hexagonal ordered In$_{0.25}$Ga$_{0.75}$N (space group P6$_{3}$mc, hexagonal), gap: G0W0, wavelength: 589, thickness: 500
functional: an independent-particle absorption spectrum with spin-orbit coupling (r2SCAN, with G0W0's shift)
computed optical absorption edge minus bandgap (with SOC): 0.02 eV
refractive index at 589 nm including spin-orbit coupling: 2.43
Δn (589 nm, with SOC): 0.016